When the Mg3ZnO4 (10-10) surface [P-6m2] is calculated with r2SCAN, the surface energy is 1.21 J m⁻².

We ran r2SCAN on ZrGe [Pnma] and found that its G-modulus is 76 GPa and its tensile modulus is 191 GPa.

We ran r2SCAN+rVV10 on MoMn3As3 [C2/m] and found that its maximum on-site magnetic moment is 3.76 Bohr magnetons, its saturation magnetic polarisation Js is 0.76 T, its absolute DOS spin polarization at EF is 7 % and its magnetic energy difference ΔE = E_other − EFM (lowest-energy other order) is -42 meV per magnetic atom.

When Cu3PtO4 [Pmna] is calculated with r2SCAN+U+rVV10, the total magnetic moment per atom is 0.00 μB/atom.

We ran r2SCAN+rVV10 on ZnAl2SnO6 [R3] and found that its computed band-gap energy is 3.71 eV.

We ran r2SCAN+rVV10 on Ba2Bi2OSe4 [P212121] and found that its total magnetic moment per atom is 0.00 μB/atom.

We ran derived from the RPA on the volume (on r2SCAN's orbitals) on LaTh4N5 [I4/m] and found that its thorium density in the compound from the random-phase approximation is 8.88 g/cm3.

When Mn4GaAlC2 [P-6m2] is calculated with r2SCAN, the D_calc is 6.26 g/cm3, the decomposition energy (negative if stable) is 0 meV atom⁻¹, the cohesive energy is 4.51 eV atom⁻¹ and the DOS at EF is 0.36 per eV per atom.